Calculated properties

We ran HSE06 on NiZrHf₂(110) surface (space group P4/mmm) (4.5 Å thick) and found that its workfunction is 3.95 eV.

When the (10-10) surface of TaMoAs2 (space group P-3m1) (11.5 Å film) is calculated with HSE06, the workfunction is 4.65 eV.